Calculated properties

compound & symmetry & system & method & remark & result \\
\hline
AuHO & Aem2, #39 & -1.6% (100) biaxial strain & CHGNet 0.3.0+D3(BJ) (machine-learned potential) & - & cell volume per atom 12.1 A^3/atom \\
ordered InGa0.5Al0.5S3 & P-6m2, #187 & - & GW (G₀W₀@PBE) & - & calculated band gap 1.23 eV \\
NaAs & P212121, #19 & under an applied pressure of 4 GPa & DFT-PBEsol & - & CBM effective mass 0.25 m_e \\
Nb2VRe & P2/m & +2% uniaxial strain along [010] & DFT-PBEsol & - & a-axis lattice constant 2.726 angstrom; unit cell dimension b 4.513 angstrom; c-axis lattice parameter 5.163 angstrom; ρ_calc 11.26 g/cm³; average nearest-neighbor distance 2.679 angstrom; minimum first-shell distance around Re 2.683 angstrom \\
YSc2GaN4 & R-3m, #166 & R-3m chemical order, 20% hetero-pairs & DFT-PBE & - & direction-averaged hole mass mh (harmonic mean) 0.639 m_e; E_rel (reference: R3m ordering, 20% unlike pairs) 0.396 meV/atom \\
Hg2MgS2Se & I-4m2, #119 & - & PET-OMAD-S (machine-learned potential) & - & bulk modulus K 54 GPa \\
La5Si3 & I4/mcm, #140 & [100]–[001] shear strain: +3.6% & r2SCAN+D3(BJ) & - & DOS near EF (about ±0.4 eV) 0.882 states/eV per atom; strain energy 3.282 meV/atom; stress in shear 1.066 GPa \\
ZnSnSSe & P3m1, #156 & - & DFT-PBEsol & - & lowest zone-centre optic mode frequency (negative when imaginary) 38.03 cm-1 \\
ordered W0.5Mo0.5S2 & Pm, #6 & -2.4% (001) biaxial strain & PBE+D3(BJ) & - & a-axis lattice constant 5.548 angstrom; unit cell dimension b 3.109 angstrom; c-axis lattice parameter 12.04 angstrom; ρ_calc 6.568 g/cm³; average nearest-neighbor distance 2.400 angstrom; minimum first-shell distance around W 2.382 angstrom \\
NiZrO3 & R3c, #161 & - & mBJ & doubtful & direction-averaged hole mass mh (harmonic mean) 5.629 m_e \\
TiGeSi4N8 & Pm, #6 & - & PET-MAD-S 1.6 (machine-learned potential) & without LO-TO splitting & highest-frequency Γ mode without LO–TO splitting 1034 cm-1 \\
ordered Ga0.2Al0.8P & Imm2, #44 & under an applied pressure of 1 GPa & DFT-PBEsol & - & lowest zone-centre optic mode frequency (negative when imaginary) 88.07 cm-1; average electronic part of the relative permittivity 8.729; polarization-averaged long-wavelength refractive index 2.955 \\